Calculated properties

Task: estimate the DFT (r2SCAN) result for LaYMg3 [Imma].
Answer: nearest neighbours (Mg–Mg) 3.09 Å, nearest neighbours (La–La) 3.17 Å and nearest neighbours (Y–Mg) 3.23 Å

Q: What does r2SCAN+rVV10 give for Rb4Sm3PuS8 [R-3m]?
A: The nearest neighbours (Pu–S) is 2.82 Å, the nearest neighbours (Sm–S) is 2.82 Å and the nearest neighbours (Rb–S) is 3.32 Å.

Q: What does r2SCAN+rVV10 give for CsMnSb [P4/nmm]?
A: The nearest neighbours (Mn–Sb) is 2.80 Å and the nearest neighbours (Cs–Sb) is 3.74 Å.

Q: What does DFT (r2SCAN) give for Ti2Pd2Zn3 [C2/m]?
A: The nearest neighbours (Zn–Zn) is 2.41 Å and the nearest neighbours (Ti–Pd) is 2.57 Å.

Q: What does r2SCAN+rVV10 give for RbBaCl3 [R3c]?
A: The nearest neighbours (Ba–Cl) is 3.03 Å and the nearest neighbours (Rb–Cl) is 3.24 Å.

Q: What does DFT (r2SCAN) give for CeRh4B4 [P4_2/nmc]?
A: The nearest neighbours (B–B) is 1.80 Å, the nearest neighbours (Rh–B) is 2.22 Å and the nearest neighbours (Ce–Rh) is 2.97 Å.

Task: estimate the DFT (r2SCAN) result for Sr2TcO3N [Cmcm].
Answer: nearest neighbours (Tc–N) 1.83 Å, nearest neighbours (Tc–O) 2.06 Å and nearest neighbours (Sr–O) 2.46 Å

Task: estimate the DFT (r2SCAN) result for K2RhAgH6 [P-3m1].
Answer: nearest neighbours (Rh–H) 1.67 Å, nearest neighbours (Ag–H) 2.18 Å and nearest neighbours (K–H) 2.84 Å

Task: estimate the r2SCAN+rVV10 result for AgSeBr4 [C2/c].
Answer: nearest neighbours (Se–Br) 2.46 Å and nearest neighbours (Ag–Br) 2.78 Å

Task: estimate the DFT (r2SCAN) result for half-Heusler TiPdSn [F-43m].
Answer: nearest neighbours (Pd–Sn) 2.67 Å and nearest neighbours (Ti–Pd) 2.67 Å

Task: estimate the DFT (r2SCAN) result for CsNaN4 [I41/amd].
Answer: nearest neighbours (N–N) 1.17 Å, nearest neighbours (Na–N) 2.51 Å and nearest neighbours (Cs–N) 3.14 Å

Task: estimate the DFT (r2SCAN) result for Pd3(AsO4)2 [P-1].
Answer: nearest neighbours (As–O) 1.67 Å and nearest neighbours (Pd–O) 1.99 Å

Task: estimate the DFT (r2SCAN) result for Ti5FeZn4 [P4/mmm].
Answer: nearest neighbours (Ti–Fe) 2.57 Å and nearest neighbours (Ti–Zn) 2.72 Å

Task: estimate the r2SCAN+rVV10 result for GaTiSe3 [P2_1/m].
Answer: nearest neighbours (Ga–Se) 2.35 Å and nearest neighbours (Ti–Se) 2.53 Å

Task: estimate the DFT (r2SCAN) result for Rh3SbTe [Pmc2_1].
Answer: nearest neighbours (Rh–Sb) 2.52 Å and nearest neighbours (Rh–Te) 2.53 Å

Task: estimate the r2SCAN+rVV10 result for Cs2NaScSb2 [Ibam].
Answer: nearest neighbours (Sc–Sb) 2.88 Å, nearest neighbours (Na–Sb) 3.19 Å and nearest neighbours (Cs–Na) 3.92 Å

Q: What does r2SCAN+U give for Na2PbUCl8 [P2/m]?
A: The nearest neighbours (U–Cl) is 2.64 Å, the nearest neighbours (Na–Cl) is 2.71 Å and the nearest neighbours (Pb–Cl) is 2.77 Å.

Q: What does DFT (r2SCAN) give for UIrSn [P-62m]?
A: The nearest neighbours (Ir–Sn) is 2.76 Å and the nearest neighbours (U–Ir) is 3.02 Å.

Q: What does r2SCAN+rVV10 give for BaEuH2I2 [P4mm]?
A: The nearest neighbours (Eu–H) is 2.56 Å, the nearest neighbours (Ba–H) is 2.65 Å, the nearest neighbours (H–I) is 3.35 Å and the nearest neighbours (Ba–I) is 3.49 Å.

Task: estimate the DFT (r2SCAN) result for YAl [Pm-3m].
Answer: nearest neighbours (Y–Al) 3.12 Å

Task: estimate the DFT (r2SCAN) result for Mo4FeB3 [I4/mcm].
Answer: nearest neighbours (B–B) 1.89 Å, nearest neighbours (Fe–B) 2.28 Å and nearest neighbours (Mo–B) 2.31 Å

Q: What does DFT (r2SCAN) give for Na3Hg2 [P4_2/mnm]?
A: The nearest neighbours (Hg–Hg) is 2.95 Å and the nearest neighbours (Na–Hg) is 3.12 Å.

Task: estimate the DFT (r2SCAN) result for Mg6Zn2Ga [Immm].
Answer: nearest neighbours (Zn–Zn) 2.45 Å, nearest neighbours (Mg–Zn) 2.68 Å and nearest neighbours (Mg–Ga) 2.86 Å

Task: estimate the r2SCAN+rVV10 result for CsSrVS4 [P2_1/m].
Answer: nearest neighbours (V–S) 2.13 Å, nearest neighbours (Sr–S) 2.99 Å and nearest neighbours (Cs–S) 3.50 Å